Simulation summary

hybrid DFT (HSE06) gives a Si-site vacancy in δ-strontium metasilicate (Wyckoff 2i, at 0.38 0.66 0.71 in direct coordinates) a (2-/4-) CTL above the VBM of 4.34 eV and a (2-/4-) CTL below the CBM of 1.85 eV.